First-principles data

## orthorhombic AlB3P4 (Pmm2, #25), 1.5 GPa
PBE+D3(BJ) results
lowest optical phonon at the zone centre (negative if imaginary): -245.2 cm⁻¹

## AlB2-type YB2 (P6/mmm)
PET-OMat-S (machine-learned potential) results
lowest optical phonon at the zone centre (negative if imaginary): 338.4 cm⁻¹